Q: What does r²SCAN give for an In atom (bonded to 5 O; 3.99 Å from the defect) at an O vacancy (charge 0; the missing O was bonded to 1 In, 1 Ga and 2 Zn; nearest metals In at 1.9 Å, Zn at 2.0 Å, Zn at 2.2 Å, Ga at 2.3 Å and Zn at 3.6 Å) in a-InGaZnO4 (low density, 5.53 g/cc) (remark: such values missed their lab check, which had only other elements; a learned potential made the glass)?
A: The quadrupole coupling C_Q of ¹¹⁵In is 90 MHz and the field-gradient asymmetry η is 0.34.

Q: What does LDA on r2SCAN+rVV10 geometries give for Y_Hf at the 180° domain wall on (100) in polar orthorhombic HfO2 (space group Pca2_1) (with the tetragonal pattern reversed and the polar layers in register, charge -1, defect at (0, 0, 0) of the non-polar parent's cell, one defect per 51 Å² of wall, wall moving with oxygen crossing the cation plane) (remark: not checked against measurements)?
A: The barrier for the same area of wall without the defect is 0.124 eV.

Q: What does HSE06 on r2SCAN geometries give for a Ga atom (bonded to 4 O; 2.93 Å from the defect) at an O vacancy (charge +2; the missing O was bonded to 1 In and 2 Ga; nearest metals Ga at 2.1 Å, Ga at 2.3 Å, Ga at 2.5 Å, In at 2.9 Å and Ga at 2.9 Å) in amorphous oxide with a metal composition of In:Ga:Zn = 1:4:1 (remark: such values missed their lab check; a learned potential made the glass)?
A: The quadrupole coupling C_Q of ⁷¹Ga is 18.3 MHz.

Q: What does transition-state theory on r2SCAN+rVV10 give for the reaction MoCl5 → MoCl4* + Cl* at a full inhibitor layer of butyl(dimethylamino)dimethylsilane (bound by SiMe2(nBu)(NMe2) → SiC8H20N* + ½ H2; 2.0 per nm²) on pristine Mo(110) (cell footprint 1.54 nm², gas pressure set to 10 Pa) (remark: not checked against measurements; an upper limit; the inhibitors move aside, over an unknown barrier; with estimated vibrations)?
A: The log10 of the reaction probability per collision (400 °C) is 0.0.

Q: What does ωB97M-V//r2SCAN+rVV10 give for HfBr4 adsorbed on amorphous SiO2 (OSiMe3: 2.1 nm⁻², OH: 2.1 nm⁻²) (0.69 intact molecules per nm²) (remark: not checked against measurements; distant slab atoms move, so it may depend on the cell's size; one small patch, and a learned potential made the glass; the surface is metastable, as it has a lower form)?
A: The adsorption energy (negative if bound) is -1.62 eV.

Task: estimate the r²SCAN result for Au_Si in diamond cubic Si (spin-polarized, total moment 2 μB at charge state +1 and 1 μB at charge state 0) (remark: the spin is unsure; a lower electronic state was found; such barriers missed their lab check, and real ones can be far lower).
Answer: Marcus capture barrier (hole capture at charge 0) 0.01 eV

Task: estimate the rev-vdW-DF2//r2SCAN+rVV10 result for the etch step *RuO2 + *Cl → RuO2Cl(g) (the Ru is an adatom, and takes Cl from the terrace) on (0001) surface of ruthenium carrying 6.0 Cl per nm² on the terrace (1.01 nm^2 surface supercell) (remark: not checked against measurements; no saddle was found; the open-shell product is less sure).
Answer: activation barrier (from the start of the path) 3.89 eV and overall barrier (largest rise from any state to a later one, desorption included) 3.89 eV

Q: What does HSE06-D3(BJ)//r2SCAN+rVV10 give for a neutral N atom on Si's site in hydrogen-terminated 4H-SiC(0001) surface (slab area 0.98 nm² per cell) (remark: r2SCAN+rVV10 missed its lab check; the dopant has lost some of that site's bonds)?
A: The segregation energy from the fifth atomic layer to the top atomic layer, with that site's H gone to the gas as ½ H2 (negative if favourable) is -1.99 eV.

Q: What does B3LYP-D4/C-PCM give for the first transition state in the aqueous cleavage of the Si-O bond of Si(OSiH3)(OH)2-OSiH3 (a cluster model of SiO2) by HF2⁻ with NH4⁺ (3 further explicit waters, etchant at 1 mol/L, its parts already together, associative path; at this point: Si-F forms)?
A: The Si-O distance (bond to the leaving group) is 1.632 Å, the magnitude of the imaginary frequency is 142 cm-1, the Si-F distance (forming bond) is 2.291 Å and the angle between the forming bond and the bond to the leaving group is 82 degrees.

Q: What does r²SCAN give for a vacancy of Be next to interstitial H in wurtzite BeO (P63mc) (in its lowest form at each charge) (remark: not checked against measurements)?
A: The relaxation volume (charge 0) is 2.2 Å³, the slope of the formation energy with tensile biaxial strain in the (001) plane (charge 0) is -72 meV/%, the slope of the formation energy with tensile strain under uniaxial stress along [100] (charge 0, minimum over orientations) is -43 meV/% and the slope of the formation energy with tensile strain under uniaxial stress along [100] (charge 0, maximum over orientations) is -19 meV/%.

Task: estimate the ωB97X-D3(BJ) result for gaseous SbCl2(OMe)⁺ (doublet, cation of: dichloro(methoxo)antimony).
Answer: Sb-Cl distance (center to ligand) 2.276 Å, Sb-O distance 2.211 Å, Cl-Sb-Cl angle 98 degrees and Cl-Sb-O angle 90 degrees

Task: estimate the r2SCAN+rVV10 result for Pca2₁ ZrO2 with 12.5% Ce on the cation sites (zero pressure, one Zr28Ce4O64 SQS).
Answer: mean static permittivity (at fixed strain) 27.9, static permittivity along the long axis a (at fixed strain) 23.3, static permittivity along b (at fixed strain) 28.9 and static permittivity along the polar axis c (at fixed strain) 31.6

Q: What does HSE06 on r2SCAN+rVV10 geometries give for Pca2₁ ZrO2 with 6.25% Ti on the cation sites ((001) film, in-plane biaxial strain -3%, a single quasi-random Zr30Ti2O64 configuration, best (lowest) unconstrained path found for reversing P in 32 f.u.) (remark: not checked against measurements; the path passes a structure below both polar states)?
A: The switching barrier is 27.0 meV per formula unit.

Task: estimate the optB88-vdW//r2SCAN+rVV10 result for a full inhibitor layer of 3-hexyne (bound by hexyne → C6H9* + ½ H2) on bare Co(0001) (1.47 nm² cell, 3.4 molecules per nm²) (remark: r2SCAN+rVV10 missed its lab check on layers' densities and losses).
Answer: mean reaction energy per molecule -1.81 eV and reaction energy of putting back the most weakly held molecule -1.08 eV

Q: What does HSE06 give for Li2Sr3 intermetallic (P4_2/mnm, no. 136) (r2SCAN-optimized geometry) (remark: the structure isn't fully relaxed)?
A: The mean Fermi velocity is 4.62 ×10⁵ m/s.

Q: What does HSE06 give for the V_In-V_P associate in zinc-blende InP (F-43m, no. 216) (charge -1, spin 1/2, about C3v symmetry, nucleus: In with 4 P at 2.56 to 2.58 Å, 4.01 Å from the atom with the most spin, mean of 6 alike) (remark: this charge is never the stable one; the isotropic part lacks core polarization)?
A: The principal ¹¹⁵In hyperfine value (smallest in size) is 35.0 MHz, the principal ¹¹⁵In hyperfine value (middle in size) is 35.7 MHz and the principal ¹¹⁵In hyperfine value (largest in size) is 42.4 MHz.